Simulation summary

According to r2SCAN, Al$_2$CaSi$_6$O$_{16}$ (P1, No. 1) has a powder SHG coefficient of 0.16 pm/V, a d$_{max}$ for E(2ω) ∥ E(ω) of 0.32 pm/V and a Miller δ of 0.072 pm/V.

According to r2SCAN, Fe$_4$TiSi$_3$ (P4/mmm, No. 123) has an average self-force constant of Ti of 294 N/m, an average self-force constant of Fe of 275 N/m and an average self-force constant of Si of 206 N/m.

At the r2SCAN level, TlRaIO6 (P312) (at 300 K) shows a lattice contribution to the thermal conductivity of 1.8 W/m·K, a k$_L$ (no isotope scattering) of 1.8 W/m·K, a κ$_{ph}$ with boundary scattering for 100 nm grains of 1.4 W/m·K, a lattice contribution to the thermal diffusivity of 0.99 mm²/s, a volumetric specific heat at constant volume of 1.86 MJ/(m³ K) and an anharmonic linewidth/frequency (heat-capacity-weighted, %) of 2.8.

At the r2SCAN level, CuSeO$_4$ (Pnma, No. 62) shows a closest Se–O contact distance of 1.62 Å and a closest Cu–O contact distance of 1.91 Å.

According to r2SCAN, V$_5$Ge$_3$B (P6$_3$/mcm, No. 193) has a Δa/a (%) per 1% ΔV/V of 0.37 and a Δc/c$_0$ in percent at a ΔV/V$_0$ of 1% of 0.27.

At the r2SCAN level, Cu$_3$PSe$_4$ (I$\bar{4}$2m, No. 121) shows a closest P–Se contact distance of 2.29 Å and a closest Cu–Se contact distance of 2.38 Å.

At the r2SCAN level, BaMgS$_2$O$_8$ (R$\bar{3}$, No. 148) (absolute temperature 300 K) shows a frequency below which phonons contribute 50% of κ$_L$ in 100 nm grains of 77 cm-1 and a frequency below which phonons contribute 90% of κ$_L$ in 100 nm grains of 192 cm-1.

According to r2SCAN+SOC, SnRhS (P2$_1$/c, No. 14) (remark: The undoped crystal's own electrons and holes change the coefficient by 10 μV/K or more up to 10¹⁸ per cm³ at 300 K, up to 10¹⁹ at 600 K and up to 10²⁰ at 900 K, and the second set's often at heavier doping and lower temperature too. Those values hang on the gap, and on giving electrons and holes the same relaxation time. r2SCAN usually makes a gap too narrow. HSE06 gives these bands a gap of 0.53 eV) has an intrinsic Seebeck coefficient along the direction of highest electrical conductivity at 300 K of 321 μV K⁻¹, an intrinsic Seebeck coefficient along the direction of highest electrical conductivity at 600 K of 192 μV K⁻¹, an intrinsic Seebeck coefficient along the direction of highest electrical conductivity at 900 K of 140 μV K⁻¹, a thermoelectric power of the undoped crystal along its second-best conducting axis at 300 K of 392 μV K⁻¹, a thermoelectric power of the undoped crystal along its second-best conducting axis at 600 K of 232 μV K⁻¹ and a thermoelectric power of the undoped crystal along its second-best conducting axis at 900 K of 165 μV K⁻¹.